## amorphous InGaZnO<sub>4</sub> (a-InGaZnO<sub>4</sub>), Zn atom (neighbours O at 1.87, 1.90, 1.96 and 2.32 Å; nearest metal Ga at 3.08 Å; 3.24 Å from the defect) at an O vacancy holding one H (charge 0; as H on metal; the missing O was bonded to 1 In, 1 Ga and 1 Zn; nearest metals Ga at 1.8 Å, Zn at 2.1 Å, In at 2.5 Å, Zn at 2.7 Å and Zn at 3.2 Å)
HSE06 on r2SCAN geometries results
remark: a learned potential made the glass; it may ionize in a larger cell; this form is never the stable one in HSE06
site-projected s spin magnetisation (PAW sphere): 0.006 electrons
p component of the local spin magnetization in the PAW sphere: 0.005 electrons
l = 2 spin population in the atom's PAW augmentation sphere: 0.001 electrons

## low-density a-SiO<sub>2</sub>, one He atom, at one cell's bottleneck, in a ring of 9 Si and 9 O atoms, centred 2.69 Å from the nearest atom of the undisturbed glass, closest contact He to O 2.71 Å
r2SCAN+rVV10 results
remark: the glass is a bond-switching model
hop length: 4.1 Å
Δr<sub>max</sub> of the glass atoms (initial to final state of the jump): 0.0 Å
hopping barrier for that one jump from its shallower minimum, using coarser settings: 0.04 eV
energy barrier for that single jump from its lower-energy side at coarser settings: 0.04 eV